Computed values

According to HSE06, wurtzite Al0.75Sc0.25N with B on 4.17% of the cation sites (stress-free, one quasi-random Al34Sc12B2N48 cell) (remark: this method missed its lab check) has a calculated bandgap energy (counting any defect levels) of 4.64 eV. According to HSE06 on r²SCAN+rVV10 geometries, polar orthorhombic (Pca21) ZrO2 with N on 3.12% of the anion sites and compensating vacancies on 1.56% of the O sites ((001) film at +2% biaxial strain, Zr32O61N2 cell) (remark: not checked against measurements) has a calculated bandgap energy (counting any defect levels) of 4.44 eV.